First-principles data

[harmonic transition-state theory on RPBE//rev-vdW-DF2] CCO* → C2* + O* on Mo(111): log10 of the forward rate constant in s⁻¹ (200 °C) = 5.5, log10 of the forward rate constant in s⁻¹ (300 °C) = 6.8, log10 of the forward rate constant in s⁻¹ (400 °C) = 7.8, log10 of the backward rate constant in s⁻¹ (300 °C, per site at unit coverages) = -1.2
[harmonic transition-state theory on r2SCAN+rVV10//rev-vdW-DF2] CHCHCHCHCHCHO* → CHCHCHCHCHCO* + H* on Rh(111) (remark: the same calculation in rev-vdW-DF2 missed its lab check on barriers; the slab's lower magnetic state isn't used): log10 of the forward rate constant in s⁻¹ (200 °C) = 10.2, log10 of the forward rate constant in s⁻¹ (300 °C) = 10.7, log10 of the forward rate constant in s⁻¹ (400 °C) = 11.1, log10 of the backward rate constant in s⁻¹ (300 °C, per site at unit coverages) = 6.4
[harmonic transition-state theory on RPBE//rev-vdW-DF2] elementary step Ru(PF2)(PF3)* + * → Ru(PF3)* + PF2* on Ru(0001): log10 of the forward rate constant in s⁻¹ (200 °C) = 6.2, log10 of the forward rate constant in s⁻¹ (300 °C) = 7.4, log10 of the forward rate constant in s⁻¹ (400 °C) = 8.3
[harmonic transition-state theory on optB88-vdW//rev-vdW-DF2] dissociation of adsorbed Cp into adsorbed cyclo[CCHCHCHCH] and an adsorbed H atom on Ir(111) (remark: the same calculation in rev-vdW-DF2 missed its lab check on barriers): log10 of the forward rate constant in s⁻¹ (200 °C) = 2.1, log10 of the forward rate constant in s⁻¹ (300 °C) = 4.1, log10 of the forward rate constant in s⁻¹ (400 °C) = 5.6, log10 of the backward rate constant in s⁻¹ (300 °C, per site at unit coverages) = 8.6